First-principles data

Task: estimate the HSE result for WO3 in Cc, monoclinic.
Answer: static dielectric constant 24.4
Experiment gives WO3 (P21/c) a static permittivity of 300.

Q: What does r²SCAN+rVV10 give for zinc-blende AgI?
A: The static dielectric constant is 6.4.
Measurements on it find a static permittivity of 10 (sphalerite).

Q: What does r²SCAN give for NaBe4TaO7 in F-43m?
A: The static dielectric constant is 15.2.

Task: estimate the r²SCAN+D4 result for SbCl5 in P6_3/mmc, hexagonal.
Answer: static dielectric constant 3.6